Computed values

Task: estimate the HISS result for a pair made of a N atom occupying an O lattice site and a F interstitial in alpha-quartz SiO2 (spin-polarized, total moment 1 μB at charge state +1 and 0 μB at charge state 0).
Answer: generalised configuration coordinate offset ΔQ between the +1 and 0 charge states 1.98 amu^½ Å and maximum atomic displacement between charge states +1 and 0 0.19 Å

Task: estimate the r²SCAN result for a Ti atom occupying a Si lattice site in sinoite (Si2N2O) (spin-polarized, total moment 1 μB at charge state -1 and 2 μB at charge state -2) (remark: one charge is never the lowest (negative U); the spin is unsure; one charge would lose its carrier to a band).
Answer: generalised configuration coordinate offset ΔQ between the -1 and -2 charge states 1.56 amu^½ Å and maximum atomic displacement between charge states -1 and -2 0.20 Å